First-principles data

Crystal & Space group & Method & Result \\
\hline
Ca2La & Cm & r2SCAN & nearest neighbours (La–La) 3.70 Å; nearest neighbours (Ca–La) 3.83 Å; nearest neighbours (Ca–Ca) 3.85 Å \\
LaSc2O4 & Fd-3m & r2SCAN & wavelength (dip in reflectance) 650 nm; reflectance (dip in reflectance) 2 % \\
Rb2Na2SeS & P4mm & r²SCAN+rVV10 & mean electron mass 0.29 m_e \\
RbAgLa2Br8 & P2/m & r²SCAN+rVV10 shifted to the HSE06 gap & refractive index at 589 nm (at 40° from a) 1.83; refractive index at 589 nm (along b) 1.89; refractive index at 589 nm (at 44° from c) 1.94 \\
Chevrel-phase TbMo6S8 & - & r2SCAN & mean Bader charge (Tb) 2.01 e; mean Bader charge (Mo) 0.98 e; mean Bader charge (S) -0.99 e \\
Ba3Cu2Ge4 & C2/m & r2SCAN & elastic constant (C44) 31.0 GPa; elastic constant (C55) 34.0 GPa; elastic constant (C66) 31.9 GPa; elastic constant (C15) -1.0 GPa; elastic constant (C25) -5.9 GPa; elastic constant (C35) -5.5 GPa \\
Ni4Pt3Zn & Pmma & r2SCAN & resistivity times mean free path along worst axis 14.8 ×10⁻¹⁶ Ω m²; spin polarisation of current 42 % \\
LiFeAs2O7 & C2 & HSE06 & calculated band gap 4.30 eV \\
SbClF8 & P-1 & r²SCAN+rVV10 & mean electron mass 3.00 m_e \\
CaAg5Zn2 & Immm & r2SCAN & permittivity at 633 nm (ε1) -19; permittivity at 633 nm (ε2) 7.5 \\
SrCaSmBiO6 & P-1 & r2SCAN & nearest neighbours (Bi–O) 2.09 Å; nearest neighbours (Sm–O) 2.28 Å; nearest neighbours (Ca–O) 2.34 Å; nearest neighbours (Sr–O) 2.49 Å \\
Na2Au2ThTe4 & C2/m & r²SCAN+rVV10 & volume 28.6 Å³/atom \\
MgMnVO4 & C2221 & r²SCAN+U shifted to the HSE06 gap & refractive index at 589 nm (along a) 2.52; refractive index at 589 nm (along b) 2.20; refractive index at 589 nm (along c) 2.14 \\
Ca4Pd3Au & P4/mmm & r2SCAN & absorption of a small sphere in water (400 to 700 nm) 37 μm²/μm³; absorption of a small sphere in water (700 to 1350 nm) 3.7 μm²/μm³ \\
La2Mg4FeRh & Amm2 & r2SCAN & states at the Fermi level per eV per atom of its element (La 5d) 0.85; states at the Fermi level per eV per atom of its element (La 4f) 0.091; states at the Fermi level per eV per atom of its element (Fe 3d) 0.92; states at the Fermi level per eV per atom of its element (Rh 4d) 0.34 \\
La3CoSb & Pm-3m & r²SCAN+rVV10 & energy of formation -0.57 eV/atom \\
Cd2TeS & R3m & r²SCAN+rVV10 & bulk over shear modulus 3.46; longitudinal sound speed 3.58 km/s; transverse sound speed 1.64 km/s; mean sound speed 1.84 km/s; Debye temperature 178 K; minimum lattice thermal conductivity 0.40 W/(m K) \\
cubic perovskite PbMnO3 & - & r²SCAN+U & calculated band gap 0.00 eV \\
MgMn6O12 & Cc & r²SCAN+U & distance to the next valence band of its spin 0.02 eV \\
Ba2Mg3Ge4 & C2/m & r2SCAN & bulk modulus 47 GPa \\
ScZr2As3 & C2/m & r2SCAN & energy of formation -1.36 eV/atom \\
Ca3RhC4 & C2/m & r2SCAN & electrons per atom (filled shells, Rh 4d) 8.5; band centre from the Fermi level (filled shells, Rh 4d) -2.64 eV; electrons per atom (filled shells, C 2p) 3.4; band centre from the Fermi level (filled shells, C 2p) -5.16 eV \\
La2Ti2O5S2 & I4/mmm & r2SCAN & density 4.83 g/cm³ \\
ScPd2In2 & P-3m1 & r2SCAN & interband ε2 (3 eV) 14; interband ε2 (5 eV) 7.7 \\